Computed values

With WC, we obtain for rutile MoO2 (P42/mnm) a net moment of 0.63 μB per atom.
With PET-OMAD-S (machine-learned potential), we obtain for hexagonal Ru7Ir (P-6m2) an elastic constant C44 of 171.7 GPa, a Poisson's ratio (Hill average) of 0.256, a longitudinal speed of sound in a polycrystal of 6.516 km/s, a transverse speed of sound in a polycrystal of 3.729 km/s and an elastic Debye temperature of 519.4 K.
Calculations on tetragonal Ir2AuZn3 (P4/mmm) with rSCAN yield a volume of 14.2 Å³ per atom.
With HSE06, we obtain for CuAgCdGeS2Te2 (P1) a calculated band gap of 1.05 eV.
Calculations on orthorhombic KInH2 (Cmcm) with SG4 yield an elastic Debye temperature of 211.8 K.
With r2SCAN, we obtain for orthorhombic MgCdZnS3 (Imm2) (remark: without LO-TO splitting) a top optical phonon of 372 cm⁻¹.
Calculations on rhombohedral MgZrN2 (R-3m) (pressurized to 10 GPa) with rSCAN yield a calculated smallest direct gap of 2.381 eV.
With DD-RSH-CAM, we obtain for monoclinic Rb2H2Te (C2/c) (remark: doubtful: the step to a band edge, which was taken from another method's bands, may not hold here) a calculated smallest direct gap of 5.086 eV.
Calculations on trigonal Sc3Ag2Ir (P-3m1) with PBEsol yield a longitudinal speed of sound in a polycrystal of 4.516 km/s, a transverse speed of sound in a polycrystal of 2.150 km/s and an elastic Debye temperature of 274.1 K.
Calculations on monoclinic TiV2SnS8 (P2/m) with rVV10 yield a bulk modulus of 43 GPa.
Calculations on cubic ErPtP (F-43m) with SOGGA11 yield a lowest optical phonon at the zone centre (negative if imaginary) of 115.7 cm⁻¹.
With PBEsol, we obtain for monoclinic NaC2O2 (C2/m) an energy of formation of -1.04 eV per atom.
With LDA, we obtain for AgCuZnSiSe4 (I-4) (remark: without LO-TO splitting) a top optical phonon of 399 cm⁻¹.
Calculations on PbSnSSe (R3m) (+0.8% biaxial strain in the (0001) plane) with SOGGA yield an energy relative to the unstrained cell of 0.742 meV/atom and a mean in-plane stress, positive in tension of 0.610 GPa.
Calculations on BaSr2Mg (P4mm) with PET-OMAD-S (machine-learned potential) yield a lowest optical phonon at the zone centre (negative if imaginary) of 54.19 cm⁻¹.
Calculations on tetragonal BeSe (P4/nmm) (under uniaxial strain of -0.5% in the [100] direction) with r²SCAN+D3(BJ) yield an energy relative to the unstrained cell of 0.189 meV/atom and a uniaxial stress, positive in tension of -0.660 GPa.